Computed values

Within r²SCAN+rVV10, averaged at 300 K, CdCl2 (space group R-3m) is found to have a mean hole effective mass m_h* of 1.70 m_0.
Within r²SCAN, PdBi (space group P63/mmc) is found to have an enthalpy of formation of -0.30 eV atom⁻¹.
Pr3RhTe4 (space group R3m) was studied in r²SCAN+rVV10, where its calculated density equals 6.39 g/cm^3 and its energy above the convex hull of competing phases equals 211 meV per atom.
ScNi4As2 (space group R-3m) was studied in r²SCAN, where its calculated density equals 7.62 g/cm^3, its energy above the convex hull of competing phases equals 86 meV per atom, its atomization energy per atom equals 4.58 eV atom⁻¹ and its DOS at E_F equals 0.61 per eV per atom.
Hf3Ge2Nb2N4 (space group P-6m2) was studied in r²SCAN, where its atomic volume equals 13.2 Å3/atom.
K3Al11O18 (space group C2) was studied in HSE06, where its calculated bandgap equals 5.03 eV.
GaTeCl (space group Pnnm) was studied in HSE06, where its calculated smallest direct gap equals 3.16 eV.
Within r²SCAN+rVV10, CaY2HfTe6 (space group C2/m) is found to have a bulk modulus B_0 of 30 GPa.
Ca3Pd4Pb13 (space group P42/mmc) was studied in r²SCAN, where its total magnetic moment per atom equals 0.00 μB per atom.
K3B6O10Br (space group R3m) was studied in HSE06, where its calculated smallest direct gap equals 6.65 eV and its calculated SOC-corrected band gap equals 6.52 eV.
Within r²SCAN, Cd5Sn3Ge2N10 (space group Pna21) is found to have a G of 59 GPa and a Young's modulus E of 155 GPa.
Within r²SCAN, Ti7C6 (space group R-3) is found to have a bulk modulus B_0 of 220 GPa.
LiMg7Ti8O24 (space group R3) was studied in r²SCAN+U, where its enthalpy of formation equals -3.15 eV atom⁻¹.
Within r²SCAN, Fe2Al (space group P-3m1) is found to have a calculated density of 6.26 g/cm^3, an atomization energy per atom of 4.44 eV atom⁻¹ and a DOS at E_F of 0.923 per eV per atom.
ScZr2Rh2 (space group I4/mmm) was studied in r²SCAN, where its enthalpy of formation equals -0.78 eV atom⁻¹.
Within r²SCAN+rVV10, Ac3P2S (space group Immm) is found to have a calculated bandgap of 0.00 eV.